DFT results

crystal; space group; system; method; remark; result
TiN; Fm-3m; free-standing 1.6 nm diameter [100] nanowire, 90 atoms per repeat, as Ti45N45, 300 K, current along the wire; PBEsol on rescaled r²SCAN geometries; not checked against measurements; "ballistic conductance (Fermi level shifted by -0.2 eV) 21.4 G₀; ballistic conductance (Fermi level shifted by -0.1 eV) 24.6 G₀; ballistic conductance (Fermi level shifted by +0.1 eV) 27.5 G₀; ballistic conductance (Fermi level shifted by +0.2 eV) 26.8 G₀"
HfSi2; Cmcm; free-standing 0.47 nm diameter [100] nanowire, 4 atoms per repeat, as HfSi3, 300 K, current along the wire; PBEsol on rescaled r²SCAN geometries; not checked against measurements; "ballistic conductance 2.05 G₀; ballistic conductance per cross-sectional area 0.909 ×10¹⁵ S/m²; ratio to the bulk's ballistic conductance per area 2.42; ratio to the bulk's conductivity (at the same constant relaxation time) 3.00; share of the ballistic conductance in the majority spin channel 51 %"
intermetallic Pd₂Al₃; P3̄m1, no. 164; free-standing [101̄0] nanowire (d = 0.74 nm), 20 atoms per unit cell, composition Al₁₂Pd₈, T = 300 K, transport along the wire axis; PBEsol on rescaled r²SCAN geometries; "not checked against measurements; partly reconstructed from the ideal cut; a lower structure may have been missed; very sensitive to the Fermi level"; "ballistic conductance 2.54 G₀; ballistic conductance per cross-sectional area 0.454 ×10¹⁵ S/m²; ratio to the bulk's ballistic conductance per area 0.797; ratio to the bulk's conductivity (at the same constant relaxation time) 0.400"
TaP; I41md; free-standing 2.05 nm diameter [100] nanowire, 70 atoms per repeat, as Ta35P35, 300 K, current along the wire; RPBE on rescaled r²SCAN geometries; "not checked against measurements; partly reconstructed from the ideal cut; the k-mesh may miscount a channel"; "ballistic conductance 8.26 G₀; ballistic conductance per cross-sectional area 0.190 ×10¹⁵ S/m²; ratio to the bulk's ballistic conductance per area 3.77; ratio to the bulk's conductivity (at the same constant relaxation time) 1.12; share of the ballistic conductance in the better-conducting spin channel 56 %"